{"formula": "single O2 molecule in an interstitial position in amorphous In2O3", "case": "at a site beside a void where it rests at charge 0 as a triplet O2 molecule, with O bonded to In at 2.50 Å, and O bonded to no metal, Fermi level at the conduction band minimum, against O2 gas", "xc": "HSE", "remark": "a learned potential made the glass; not checked against measurements, and a related check on crystals missed; without dispersion; one site in one model; includes a lasting rearrangement of the glass", "energy required to form the defect in charge state -2 [eV]": 0.12}
{"formula": "interstitial O in amorphous Ga2O3", "case": "mean over sites, Fermi level at the conduction band minimum, against ½O2", "xc": "HSE06 (relaxed in HSE06)", "remark": "a learned potential made the glass; not checked against measurements, and a related check on crystals missed", "energy required to form the defect in charge state 0 [eV]": 1.07, "energy required to form the defect in charge state -1 [eV]": -0.19, "energy required to form the defect in charge state -2 [eV]": -2.26}
{"formula": "SiBr2N(CH3)2 on (010)-oriented ScSi with a mixed Sc/Si terminating layer (crystal axes chosen so that c < a < b)", "xc": "RPBE//rev-vdW-DF2", "remark": "the same calculation in rev-vdW-DF2 missed its lab check; some starts fell apart, so it may be short-lived", "E_form relative to CH4, NH3, SiH4, HBr and H2 gases [eV]": -0.29}
{"formula": "N on O's site in amorphous In-Ga oxide (In:Ga = 2:1)", "case": "at an O site originally bonded to Ga at 1.90 Å, In at 2.03 Å, In at 2.18 Å, Fermi level at the conduction band minimum, against ½N2 and ½O2", "xc": "HISS", "remark": "a learned potential made the glass; not checked against measurements, and a related check on crystals missed; one site in one model", "energy required to form the defect in charge state +1 [eV]": 5.57, "energy required to form the defect in charge state -1 [eV]": 4.58}
{"formula": "CH2 adsorbate on the Al/Co-terminated CoAl(110) facet", "xc": "optB88-vdW//rev-vdW-DF2", "remark": "the same calculation in rev-vdW-DF2 missed its lab check", "formation energy with CH4(g) and H2(g) as reference states [eV]": 0.90}
{"formula": "oxygen interstitial defect in amorphous In-Ga-Zn oxide of metal composition In:Ga:Zn = 2:1:1", "case": "at a site where it rests at charge 0 as a peroxide ion, with O bonded to In at 2.25 Å, In at 2.27 Å, In at 2.28 Å, and O bonded to In at 2.15 Å, In at 2.59 Å, Fermi level at the conduction band minimum, against ½O2", "xc": "HISS", "remark": "a learned potential made the glass; not checked against measurements, and a related check on crystals missed; one site in one model", "energy required to form the defect in charge state 0 [eV]": 1.22, "energy required to form the defect in charge state -2 [eV]": -2.25}
{"formula": "atomic H adsorbed on Al-terminated θ-CuAl2(001) precovered with 21.9 Cu per nm²", "case": "1.46 nm² cell", "xc": "rev-vdW-DF2", "remark": "this method missed its lab check on clean surfaces; the surface itself rearranges; the layer rearranges into a lower form than its reference; an adsorbed state may be short-lived; the layer is metastable", "formation energy E_f with respect to gaseous H2 [eV]": 0.36, "ΔΔE_ads vs. clean surface (positive = weaker binding) [eV]": 0.45}
{"formula": "CH on C-precovered Ir(111) (3.9 C/nm²)", "case": "1.03 nm² cell", "xc": "r²SCAN+rVV10//rev-vdW-DF2", "remark": "the same calculation in rev-vdW-DF2 missed its lab check on clean surfaces; the search may have missed a lower arrangement of the layer", "formation energy with CH4(g) and H2(g) as reference states [eV]": 0.93, "ΔΔE_ads vs. clean surface (positive = weaker binding) [eV]": 0.52}
{"formula": "atomic Hf adsorbed on Hf/N-terminated HfN(100)", "xc": "rev-vdW-DF2", "remark": "this method missed its lab check; the program warned about an electronic state", "E_f vs. bulk Hf [eV]": 2.29}
{"formula": "CH3CH2CO adsorbed on Co(0001)", "xc": "RPBE//rev-vdW-DF2", "remark": "the same calculation in rev-vdW-DF2 missed its lab check", "formation energy relative to CH4(g), H2O(g) and H2(g) [eV]": 3.62}
{"formula": "adsorbed NH2 on Si-terminated C54-TiSi2(111)", "xc": "optB88-vdW//rev-vdW-DF2", "remark": "the same calculation in rev-vdW-DF2 missed its lab check", "formation energy with NH3(g) and H2(g) as reference states [eV]": -0.77}
{"formula": "SiCl adsorbed on Mo(111)", "xc": "optB88-vdW//rev-vdW-DF2", "remark": "the same calculation in rev-vdW-DF2 missed its lab check", "formation energy relative to SiH4(g), HCl(g) and H2(g) [eV]": -2.59}